At the TASK level, Co4P6N12S (space group I-43m) (remark: not the ground state) shows a net magnetic moment of 0.52 μB per atom.
According to HSE06, Ni5Cu (space group P-6m2) (+0.75% biaxial strain in the (0001) plane) has a net magnetic moment of 0.72 μB per atom.
According to PBEsol, FeMoSrP2 (space group I-4m2, no. 119) (up-up-down magnetic order) (remark: doubtful) has an energy relative to the parallel start of 5.493 meV per Fe atom.
At the r2SCAN+SOC level, NiPd3Mn2 (space group C2/m, no. 12) shows a net magnetic moment of 1.64 μB per atom.